Computed values

With SevenNet-l3i5 (machine-learned potential), we obtain for Zn replacing Ca (Zn_Ca) in pyrochlore Ca2Ta2O7 (1 in every 8 substituted) a ΔE_sub of 3.79 eV.
With DFT (r2SCAN), we obtain for Sb replacing Te (Sb_Te) in Cd7S3Se2Te2 [Imm2] (1 in every 4 substituted) a ΔE_sub of 1.70 eV.